DFT results

La₂AgCu₄Ge₃ (space group P4̄m2, No. 115), Ga-on-Ge substitution (4-fold site), 1-in-12 replacement
functional: DFT-r2SCAN
lattice constant a: 4.291 Å
lattice constant c: 9.998 Å
mean distance from the doped site to its 4 nearest neighbours: 2.558 Å
change in volume per atom: 0.080 %

Mn₂₂AuC₆ (space group R3m, No. 160)
functional: DFT-PBEsol
remark: doubtful
lattice constant a: 7.354 Å
lattice constant c: 17.73 Å